OsFeO4 (I4_1md) by r2SCAN+U => first-neighbor distance r(Os–O) 1.93 Å, first-neighbor distance r(Fe–O) 1.96 Å